Calculated properties

HISS run on an O vacancy near the interface of monoclinic HfO2(001) on amorphous SiO2, 4.6 Å into the amorphous SiO2 from interface 2, at a site bonded to 2 Si (remark: one site in one model; not converged with the cell's size; the same calculation in HSE06 missed its lab check) finished: ε(+2/0) − E_VBM (monoclinic HfO2) = 2.17 eV